PET-OMat-S (machine-learned potential) run on ordered In0.2Ga0.8Sb [R3m], (11-20) surface plane, 8.8 Å thick layer finished: surface energy = 0.40 J/m²